Computed values

crystal; space group; case; functional; remark; electronic density of states near the Fermi level (within about 0.2 eV) [states/eV per atom]; spin polarization ratio near the Fermi energy [%]; max. atomic spin moment m_s [μ_B]
CoAu2CuSn2; Immm; -1.5% uniaxial strain along [100]; TASK; "not the ground state; doubtful: the run may have ended in a false, metastable or unconverged electronic or spin state"; 0.557; -54.48; 1.721